When SrSc2In3 (P4/mmm) is calculated with PBEsol, the volume is 24.7 Å³ per atom.